Simulation summary

orthorhombic Cu2MnZrS4 in Fmm2 / mBEEF / mean electron mass 0.65 electron masses
Ca5Cd2 in C2/c / optPBE-vdW / density of states within about 0.4 eV of the Fermi level 0.995 states/eV per atom
tetragonal PbCdSeTe in P-4m2 / r²SCAN / volume 37.6 Å³ per atom
tetragonal Ag7Ni2 in I4/mmm, initialized in the I4/mmm phase / r²SCAN / lattice constant a 2.857 Å / lattice constant c 34.62 Å / density 10.25 g/cm³ / mean distance to the nearest neighbour 2.718 Å / shortest distance from Ag to another atom 2.649 Å
trigonal Ca2PbCl6 in P-31m, (0001) biaxial strain, ε_∥ = +1.5%, ε_⊥ = 0 / HSE06+D3 / calculated smallest direct gap 5.083 eV / energy relative to the unstrained cell 1.916 meV/atom / mean in-plane stress, positive in tension 0.837 GPa
cubic LiNbCoAl in F-43m / r²SCAN / volume 12.9 Å³ per atom
rhombohedral GeBi6Te10 in R-3m / revPBE0 / calculated smallest direct gap 1.603 eV
orthorhombic Ta4WMo3 in Fmmm / r²SCAN / density 14.84 g/cm³ / mean distance to the nearest neighbour 2.786 Å / lattice constant a 6.444 Å / lattice constant b 9.119 Å / lattice constant c 18.21 Å